Simulation summary

According to r²SCAN, Mg2BaS3 (Immm, orthorhombic) has an elastic stiffness constant C11 of 89.7 GPa, an elastic stiffness constant C12 of 33.2 GPa, an elastic stiffness constant C13 of 36.9 GPa, an elastic stiffness constant C22 of 108 GPa, an elastic stiffness constant C23 of 38.9 GPa and an elastic stiffness constant C33 of 115 GPa.

At the r2SCAN+U level, V3InO8 (P1, triclinic) shows an elastic stiffness constant C11 of 195 GPa, an elastic stiffness constant C12 of 118 GPa, an elastic stiffness constant C13 of 90.6 GPa, an elastic stiffness constant C22 of 262 GPa, an elastic stiffness constant C23 of 106 GPa and an elastic stiffness constant C33 of 191 GPa.

At the r2SCAN+rVV10 level, MnN2O2 (P2_1/m, monoclinic) shows an elastic stiffness constant C11 of 150 GPa, an elastic stiffness constant C12 of 28.1 GPa, an elastic stiffness constant C13 of 5.0 GPa, an elastic stiffness constant C22 of 181 GPa, an elastic stiffness constant C23 of 2.3 GPa and an elastic stiffness constant C33 of 7.9 GPa.

At the r2SCAN+rVV10 level, GaTlSe2 (I4/mcm, tetragonal) shows an elastic stiffness constant C11 of 53.1 GPa, an elastic stiffness constant C12 of 22.1 GPa, an elastic stiffness constant C13 of 18.8 GPa, an elastic stiffness constant C33 of 99.2 GPa, an elastic stiffness constant C44 of 16.7 GPa and an elastic stiffness constant C66 of 13.5 GPa.

At the r2SCAN+rVV10 level, C4H10ClNO3 (P21) shows an elastic stiffness constant C11 of 22.0 GPa, an elastic stiffness constant C12 of 15.8 GPa, an elastic stiffness constant C13 of 14.1 GPa, an elastic stiffness constant C22 of 24.8 GPa, an elastic stiffness constant C23 of 11.5 GPa and an elastic stiffness constant C33 of 22.0 GPa.

At the r²SCAN level, La2IrPd (Amm2) shows an elastic stiffness constant C11 of 108 GPa, an elastic stiffness constant C12 of 78.4 GPa, an elastic stiffness constant C13 of 82.2 GPa, an elastic stiffness constant C22 of 114 GPa, an elastic stiffness constant C23 of 54.8 GPa and an elastic stiffness constant C33 of 111 GPa.

At the r²SCAN level, Mo2InNaO8 (P-1, triclinic) shows an elastic stiffness constant C11 of 123 GPa, an elastic stiffness constant C12 of 24.3 GPa, an elastic stiffness constant C13 of 28.4 GPa, an elastic stiffness constant C22 of 115 GPa, an elastic stiffness constant C23 of 13.9 GPa and an elastic stiffness constant C33 of 33.3 GPa.

At the r²SCAN level, SnZn2K4Ge (Amm2, orthorhombic) shows an elastic stiffness constant C44 of 3.9 GPa, an elastic stiffness constant C55 of 19.4 GPa and an elastic stiffness constant C66 of 6.8 GPa.

At the r²SCAN level, YCuZnP2 (P3m1) shows an elastic stiffness constant C11 of 199 GPa, an elastic stiffness constant C12 of 50.8 GPa, an elastic stiffness constant C13 of 51.0 GPa, an elastic stiffness constant C33 of 186 GPa, an elastic stiffness constant C44 of 35.1 GPa and an elastic stiffness constant C14 of 7.8 GPa.

According to r²SCAN, Zn17Y2 (R-3m, rhombohedral) has an elastic stiffness constant C11 of 180 GPa, an elastic stiffness constant C12 of 59.4 GPa, an elastic stiffness constant C13 of 47.0 GPa, an elastic stiffness constant C33 of 192 GPa, an elastic stiffness constant C44 of 61.0 GPa and an elastic stiffness constant C14 of -2.5 GPa.

According to r²SCAN, InRh4Sr2As3 (P-4m2, tetragonal) has an elastic stiffness constant C11 of 160 GPa, an elastic stiffness constant C12 of 77.9 GPa, an elastic stiffness constant C13 of 100 GPa, an elastic stiffness constant C33 of 176 GPa, an elastic stiffness constant C44 of 52.0 GPa and an elastic stiffness constant C66 of 46.6 GPa.

According to r2SCAN+U, V4TiCoO12 (C2, monoclinic) has an elastic stiffness constant C46 of -3.2 GPa.